Calculated properties

With r2SCAN+rVV10, we obtain for the reaction Ge-Se + HCl → Ge-Cl + H-Se of one molecule with one Ge-Se bond in GeSe (amorphous) (precursor state, intact molecule beside a representative 2.4 Å bond in a 98° Ge–Se–Ge bridge, target Ge bound to 4 Se, departing Se to 2 Ge) (remark: a learned potential made the glass) a Bader atomic charge Q of the attacked germanium centre of 0.94 e, a Bader charge q(Se) of the leaving atom of -0.53 e, a Bader charge on the Cl atom of the molecule of -0.42 e and a net Bader charge on the transferring H of 0.33 e.